Computed values

Ta5Au (space group #65) by EAM (force field) (remark: doubtful: it relaxed to a cell whose proportions differ from the given one's by over 8%) => shear modulus (Hill average) 57.66 GPa, Young's modulus (Hill average) 155.9 GPa, Poisson's ratio (Hill average) 0.352, longitudinal speed of sound in a polycrystal 3.896 km/s, transverse speed of sound in a polycrystal 1.861 km/s, elastic Debye temperature 236.4 K
TiNi5 (space group #216) by LDA => density of states within about 0.4 eV of the Fermi level 1.258 states/eV per atom
Pu3Si2 (space group #127) by HSE06 => density of states within about 0.4 eV of the Fermi level 0.703 states/eV per atom, spin polarisation near the Fermi level 51.79 %, largest spin moment on one atom 5.380 μB
MgLu2TiO6 (space group #14) by r2SCAN+rVV10 => formation energy -3.63 eV/atom